Calculated properties

Task: estimate the HSE06 result for near-interface N_C in SiO<sub>2</sub>/4H-SiC (polar faces) (3.9 Å into the 4H-SiC from interface 1, the Si face, (0001), of 4H-SiC against SiO2, at a site bonded to 4 Si) (remark: one site in one model; a metastable level; a charge may be bound only by the small cell; this method missed its lab check).
Answer: thermodynamic transition level ε(0/-1) relative to the 4H-SiC valence band maximum 3.08 eV, 0/-1 defect level measured down from the conduction-band bottom of 4H-SiC 0.05 eV, ε(0/-1) − E<sub>VBM</sub>, a-SiO<sub>2</sub> 5.21 eV and thermodynamic transition level (0/-1), energy below the conduction band minimum of amorphous SiO<sub>2</sub> 2.27 eV